DFT results

1. Ti3TaCo4Al4 in Pmm2, No. 25, +1% biaxial strain in the (001) plane: PBEsol density of electronic states g(E) within roughly 0.4 eV on either side of the Fermi level 1.033 states/eV per atom, elastic strain energy 1.680 meV per atom, mean in-plane normal stress in the tension-positive convention 1.778 GPa
2. vacancy-ordered double perovskite Cs2SnCl6: PBEsol ν (Hill average) 0.268, isotropic aggregate VP 2.360 km s⁻¹, transverse wave speed cT in a polycrystalline solid 1.330 km s⁻¹, elastic Debye temperature θD 140.8 K